Ba6IrPt2 (space group R-3), La substituting for Ba, 1 in 24; r²SCAN+SOC; electronic DOS in a window of about ±0.4 eV centered on the Fermi energy: 0.649 states/eV per atom
TiPdSi(10-10) (space group P-62m), 9.2 Å thick film; HSE06; calculated electronic band gap: 0.00 eV
K4W2OCl10 (space group I4/mmm), neutral vacancy on the K sublattice (10-fold site), simulation box of 34 atoms; HSE06; electronic DOS in a window of about ±0.4 eV centered on the Fermi energy: 0.346 states/eV per atom
AuSn(100) (space group Pnma), 8.7 Å thick film; r2SCAN; average nearest-neighbor distance: 2.768 Å; vertical distance between the film's topmost and bottommost nuclei: 6.849 Å; closest atom–atom distance: 2.764 Å
PtCu (space group I41/amd); PET-OMat-S (machine-learned potential); ΔHf: -0.10 eV/atom
Y2Cu7Al (space group P-4m2), neutral Cu-on-Al antisite defect, supercell size: 40 atoms, reference: pure elements; SOGGA11 (remark: doubtful: it includes the strain energy of another functional's geometry); defect formation energy: 0.62 eV
Sr2CaSe3 (space group Cmcm); r²SCAN0; calculated electronic band gap: 3.56 eV
Sc4SnBiN2(11-20) (space group P-6m2), 5.0 Å thick film; HSE06 (remark: doubtful: it includes the strain energy of another functional's geometry); γ_surf: 1.28 J/m²
TiVC (space group R3m); PET-OMAD-S (machine-learned potential) (remark: without LO-TO splitting); highest optical phonon frequency at Γ: 701 cm^-1
CaIrAl4Si2 (space group P4/mmm), Ni replacing Si, site fraction 1/8; LDA; electronic DOS in a window of about ±0.4 eV centered on the Fermi energy: 0.279 states/eV per atom
Co2AlSi (space group Fm-3m), Ga replacing Si, site fraction 1/8; PBEsol; electronic DOS in a window of about ±0.4 eV centered on the Fermi energy: 0.488 states/eV per atom; spin polarization near EF: 21.76 %; cell spin magnetic moment: 8.193 μB; maximum local spin moment: 0.567 μB
Pd6AgBi (space group P4/mmm), neutral vacancy on the Bi sublattice, supercell size: 32 atoms, reference: pure elements; r²SCAN+SOC (remark: doubtful: it includes the strain energy of another functional's geometry); defect formation energy: 2.63 eV